## TiV7 (space group R-3m), neutral V-on-Ti antisite, 32-atom cell
DFT (r2SCAN) results
average DOS within approximately ±0.4 eV of the Fermi level: 1.638 states/eV per atom

## Zn11NiMg (space group P-1, no. 2), neutral O_{i} defect, 26-atom cell
MS-B86bl results
average DOS within approximately ±0.4 eV of the Fermi level: 0.279 states/eV per atom

## Ti4ZrS10 (space group P-3m1, no. 164)
r2SCAN+D3(BJ) results
unit cell dimension a: 3.464 angstrom
lattice constant c: 28.58 angstrom

## Co2RuLa (space group R3m, no. 160), (11-20) facet, 8.3 Å film
DFT (PBEsol) results
magnetization M: 0.5 μ_B/atom

## Cr2MoW3 (space group P4/mmm, no. 123), (101) facet, 11.6 Å film
r2SCAN+rVV10 results
WF: 4.3 eV

## Pt2Ni8Ga (space group C2/m), (100) surface, 12.3 Å film
PET-OMat-S (machine-learned potential) results
γ_surf: 2.4 J m-2

## GaPd2Mn, (100)-oriented slab, about 8 Å thick ({110} on the underlying tetragonal axes)
hybrid DFT (HSE06) results
computed band gap: 0.0 eV

## Ta2Mo3CrC6 (space group P3m1), Si substituting for C (site 1 of 6), 1 in 24
MACE-MPA-0 (machine-learned potential) results
substitution energy: 2.1 eV